Within PBEsol, trigonal NbCrMo2C2N2 (P-3m1, No. 164) (under uniaxial strain of -1.5% in the [11-20] direction) is found to have an atomic volume of 10 A^3/atom.
Within r2SCAN, tetragonal lead tin selenide Pb3Sn2Se5 (I4/mmm, No. 139) is found to have an a of 4.327 angstrom, a c-axis lattice parameter of 30.60 angstrom, a crystal density of 7.268 g/cm3, a ⟨dNN⟩ of 3.024 angstrom, a d_min(Se–first shell) of 2.994 angstrom and a largest Se–ligand distance in the first coordination shell of 3.145 angstrom.
Measurements on Nb5Ge3 (W5Si3 type, I4/mcm) at ambient pressure find a density of 8.55 g/cm³ (X-ray density). Measurements on Nb5Ge3 (tetragonal, I4/mcm) at ambient pressure find a = 10.165, c = 5.135 Å (X-ray diffraction). Within r2SCAN, Nb5Ge3 (I4/mcm) (at 10 GPa) is found to have an a of 6.587 angstrom, a c-axis lattice parameter of 11.82 angstrom, a crystal density of 8.836 g/cm3, a ⟨dNN⟩ of 2.591 angstrom, a d_min(Ge–first shell) of 2.499 angstrom and a largest Ge–ligand distance in the first coordination shell of 2.955 angstrom.
monoclinic Ti-Cd-Cu compound Ti8CdCu3 (C2/m, No. 12) (uniaxial strain ∥ [001]: +2.4%, transverse dimensions constant) was studied in r2SCAN, where its ⟨dNN⟩ equals 2.762 angstrom, its d_min(Ti–first shell) equals 2.752 angstrom and its largest Ti–ligand distance in the first coordination shell equals 3.041 angstrom.
trigonal Ce2NOCl (P3m1, No. 156) was studied in PBEsol+SOC, where its near-Fermi-level density of states (DOS, window half-width ≈ 0.2 eV) equals 2.187 states/eV per atom, its largest on-site spin moment equals 0.869 Bohr magnetons and its maximum on-site orbital magnetic moment (absolute value) equals 0.611 Bohr magnetons.
Within r2SCAN, monoclinic Hg6S5Te (C2, No. 5) (at the lattice parameters of Cd6S5Te) is found to have a ⟨dNN⟩ of 2.560 angstrom and an average of the 4 shortest interatomic distances from the Hg site of 2.596 angstrom.
Within PBEsol, trigonal Ti2N2S (P-3m1, No. 164) is found to have an atomic volume of 12 A^3/atom.
orthorhombic Y-Cu-Au-Zn compound Y4CuAuZn2 (Pmm2, No. 25) was studied in SOGGA, where its enthalpy of formation equals -0.4 eV atom⁻¹.
Within OFR2, tetragonal calcium yttrium iron oxide CaYFe2O5 (P4/mmm, No. 123) (remark: doubtful: it includes the strain energy of another functional's geometry) is found to have an enthalpy of formation of -2.3 eV atom⁻¹.
Within PBEsol, Pt4NiGa (Cmmm) (spins ferromagnetic) is found to have an enthalpy of formation of -0.3 eV atom⁻¹.
V12W2SiGe (Fm-3) was studied in PET-OMat-S (machine-learned potential), where its lowest ω_opt(Γ) (< 0 if imaginary) equals 123.9 1/cm.
When unstrained SiC (4H, P63mc) is measured, the hole mass is 1 m_e (300 K). 4H-SiC (P63mc) (+3% shear strain between [1-100] and [11-20]) was studied in GFN1-xTB (tight binding), where its hole effective mass mh* harmonically averaged over directions equals 1.033 m0, its ΔE vs. the undeformed cell equals 4.341 meV atom⁻¹ and its shearing stress equals 4.104 GPa.